{"compound": "H-terminated Ge(111) (one H per surface Ge atom)", "system": "etch step (*Ge)2GeBr2 + HBr(g) → (*Ge)GeBr3 + *GeH (HBr breaking the Ge-Ge back bond; once the site has reacted with 1 HBr), A_cell = 1.25 nm²", "method": "r2SCAN+rVV10", "Ge-Br distance at the transition state (a bond that the reaction forms) [Å]": 3.08, "Ge-H distance at the transition state (a bond that the reaction forms) [Å]": 1.88, "scissile Br–H bond length in the transition structure [Å]": 2.01, "scissile Ge–Ge bond length in the transition-state geometry [Å]": 3.04, "lower limit on the imaginary-mode frequency νi at the saddle point [cm^-1]": 764}